compound	symmetry	system	theory	result
BaGaPdSr	R3m	at 2 GPa	GGA-PBEsol	frequency of the lowest Γ-point optical mode (negative values denote imaginary frequencies) 60.24 cm^-1
BaMgSr2Te4	Cmmm	-	GGA-PBEsol	frequency of the lowest Γ-point optical mode (negative values denote imaginary frequencies) 44.58 cm^-1; direction-averaged optical dielectric constant 6.996; static refractive index n(0) averaged over directions 2.645
In3AlAs2Sb2	P3m1	at 2 GPa	GAM	frequency of the lowest Γ-point optical mode (negative values denote imaginary frequencies) 30.28 cm^-1
wurtzite InP	P63mc	-	GGA-PBEsol	frequency of the lowest Γ-point optical mode (negative values denote imaginary frequencies) 49.89 cm^-1
D022 VAl3	I4/mmm	-	vdW-DF-cx	frequency of the lowest Γ-point optical mode (negative values denote imaginary frequencies) 227.9 cm^-1
Ni5Pt	P4/mmm	keeping the CoNi5 lattice	EAM (force field)	frequency of the lowest Γ-point optical mode (negative values denote imaginary frequencies) 81.46 cm^-1
AgCuFr2O4	Amm2	-	r²SCAN	frequency of the lowest Γ-point optical mode (negative values denote imaginary frequencies) 42.38 cm^-1
C4SiTiV2	P3m1	keeping the Ta2TiSiC4 lattice	HSE06	frequency of the lowest Γ-point optical mode (negative values denote imaginary frequencies) 112.0 cm^-1